Calculated properties

SrIn(BF4)F2 [P1]
functional: HSE
computed band gap Eg: 4.43 eV

Cu7Ag3 [P4/mmm]
functional: r²SCAN
real part of the dielectric function at 633 nm: -14
imaginary dielectric function ε2(633 nm): 6.1

Hf2MoNi [P4/mmm]
functional: r²SCAN
average atomic basin volume of hafnium from Bader analysis: 14.6 Å³
average atomic basin volume of molybdenum from Bader analysis: 20.7 Å³
average atomic basin volume of nickel from Bader analysis: 18.1 Å³

C8H10O8 [P2_1/c]
functional: r2SCAN+rVV10
⟨q_Bader⟩(C): 0.56 e
⟨q_Bader⟩(H): 0.54 e
⟨q_Bader⟩(O): -1.24 e